First-principles data

1. I-adsorbed Ir(100) (θ = 6.8 I/nm², initially adsorbate-free surface), 1.18 nm² slab cell: r²SCAN+rVV10 (remark: from a provisional projection) mean ICOHP for I-Ir pairs where the added I binds to 2 Ir -2.17 eV, mean I-Ir bond order (ICOBI) for added I bonded to 2 Ir 0.39